Calculated properties

* a-Ga-Zn-O (cation ratio Ga:Zn = 5:1), O atom (bonded to 3 Ga; 2.87 Å from the defect) at interstitial H (charge -1; as a hydroxyl; nearest metals Zn at 2.5 Å, Ga at 2.5 Å, Ga at 2.5 Å, Ga at 2.6 Å and Ga at 2.8 Å): LAK on r2SCAN geometries (remark: such values missed their lab check; a learned potential made the glass; metals trap two of the electrons; includes a lasting rearrangement of the glass) C_Q(¹⁷O) 4.75 MHz
* Li-Si co-doped h-BN-like GaN (8.33% Li, 16.7% Si of cation sites), constrained to be planar, stress-free, one quasi-random Ga36Si8Li4N48 cell: LDA (remark: not checked against measurements) unit-cell edge length a 3.254 Å, c-axis lattice parameter 4.526 Å
* hydroxylated m-ZrO<sub>2</sub>(-111) slab with 4.5 bridge-bonded OH per nm² of surface, C atom (bonded to 2 F and C, and to O of the surface) of intact adsorbed hexafluorobutadiene, coverage 0.75 per nm²: r2SCAN ΔSCF on r2SCAN+rVV10 geometries (remark: its lab check passed, but had no case like this) C 1s BE (vs. E<sub>vac</sub> of the adsorbate-free surface, one-point calibration to experiment) 295.54 eV
* surface step SiH<sub>4</sub>* + F* → SiH<sub>3</sub>* + HF* on the Si-terminated NbSi<sub>2</sub>(10-12) surface carrying 16.3 preadsorbed F per nm², 1.53 nm² cell: harmonic transition-state theory on RPBE//rev-vdW-DF2 (remark: the surface itself rearranges; the layer rearranges into a higher form than its reference, and a lower one may exist; the layer has a lower arrangement that the search missed; may include a further rebuilding of the surface; only an estimate, as no saddle converged) log10 of the reverse rate constant in s⁻¹ at 300 °C, per site at unit coverages 4.6
* a-In-Ga-O (cation ratio In:Ga = 1:5), O atom (bonded to 2 In and 2 Ga; 3.39 Å from the defect) at an O vacancy holding one H (charge -1; as H on metal; the missing O was bonded to 1 In and 2 Ga; nearest metals Ga at 1.7 Å, In at 1.8 Å, Ga at 2.2 Å, Ga at 3.2 Å and Ga at 3.3 Å): r2SCAN (remark: such values missed their lab check; a learned potential made the glass; metals trap two of the electrons, and in HSE06 such forms are almost never as stable as charge +1) C_Q(¹⁷O) 2.22 MHz, EFG asymmetry parameter η 0.31
* a-Ga-Zn-O (cation ratio Ga:Zn = 1:2), O atom (bonded to 1 Ga and 3 Zn at 1.90 to 2.10 Å), defect-free, quenched sample 6: r2SCAN with semicore states (remark: such values missed their lab check; a learned potential made the glass) C_Q(¹⁷O) -2.89 MHz
* the reaction HCOOH* → HCO* + OH* on Mo(110) precovered with 5.3 I per nm², 1.12 nm² cell: rev-vdW-DF2 (remark: the layer rearranges into a higher form than its reference, and a lower one may exist) d<sub>TS</sub>(C-O), breaking bond 1.87 Å, ν<sub>imag</sub> of the transition state (magnitude, slab frozen) 369 cm^-1, net adsorbate charge at the transition state from Bader analysis -1.22 e, change in forward activation energy on including zero-point energy -0.06 eV
* the aqueous cleavage of the Si-O bond of Si-OH at a bridgehead of the cage Si(OSiH2O)3SiH (a cluster model of SiO2) by H3PO4, 3 further explicit waters, etchant at 1 mol/L, associative path: ωB97M-V/SMD//B3LYP-D4 (remark: this method missed its lab check; in ωB97M-V/SMD it lies below a neighboring minimum, so is no barrier from that side) relative free energy of the second transition structure (H transfer) at 25 °C, with the sum of the isolated reactants set to zero 61.2 kJ mol⁻¹
* cubic AlNi (Pm-3m), adsorbed atomic F on the (110) surface, unreconstructed, with the step along [1-11], on the vicinal (5 4 -1) surface with terraces 10.5 Å wide, one F per 9.9 Å of step, with F in the terrace's middle, bonded to 2 Al of the terrace: PBEsol z − z(unrelaxed terrace) 1.54 Å, nearest F–Al separation 1.90 Å
* transition state of the gas-phase reaction MoH2Cp2 + C6H5OH → MoH2(OC6H5)Cp + CpH, singlet path; second reactant: a molecular model of a phenolic hydroxyl; surface modeled: an oxidised carbon mask, or a resist: ωB97X-D3(BJ) magnitude of ν<sub>imag</sub> 1324 cm^-1, Σq_Hirshfeld (atoms of reactant 1) 0.12 e
* WO(C<sub>2</sub>H<sub>5</sub>)F<sub>3</sub>* + H* -> WOF<sub>3</sub>* + C<sub>2</sub>H<sub>6</sub>* on W (110): r2SCAN+rVV10//rev-vdW-DF2 (remark: this method puts whole depositions too far uphill) reaction energy with each species adsorbed separately 0.06 eV
* product complex of the gas-phase protolysis Ru(Me-amd)2(CO)2 + HI → Ru(Me-amd)I(CO)2 + HMe-amd, singlet; HMe-amd: N,N'-dimethylacetamidine, Me-amd: N,N'-dimethylacetamidinate: ωB97X-D3(BJ) entropy relative to the separated reactants at 298 K and 1 bar -161.8 J/(mol K), Σq_Hirshfeld (atoms of reactant 1) 0.22 e